| Formula | Space group | Case | Theory | Remark | Result |
|---|---|---|---|---|---|
| In2S | R-3m | neutral S vacancy, 24-atom cell, In-rich | DFT-HSE06 | doubtful: it includes the strain energy of another functional's geometry | E_f 0.5 eV |
| thortveitite-type YPS | - | Cr_Si, 25% Cr | LDA+U | - | computed maximum bandgap in the neighbourhood of the Fermi energy 2.087 eV; computed HOMO-LUMO gap 2.087 eV |